Within transition-state theory on optB88-vdW//r2SCAN+rVV10 (no better than guessing on published processes), the initial uptake of HfCl4 after the inhibitor trichloro(propyl)silane (100 Pa; a full layer wherever it stays) on bare W(110) versus amorphous Si$_3$N$_4$ with surface densities of 4.3 nm⁻² NH$_2$ and 4.3 nm⁻² NH (partial pressure of the precursor: 10 Pa) (remark: r2SCAN+rVV10 missed its lab check on sticking probabilities; first steps on ideal surfaces, not a film's selectivity; one patch of a glass that a learned potential made; the slab has a lower form; this approach missed its lab check on selectivity; uptake on Si3N4 may be too high; uptake on W(110) is rough) is found to have a lg of the substrate-to-substrate uptake rate ratio, W(110) divided by Si$_3$N$_4$, T = 150 °C of 21.8 and a lg of the substrate-to-substrate uptake rate ratio, W(110) divided by Si$_3$N$_4$, T = 250 °C of 18.4.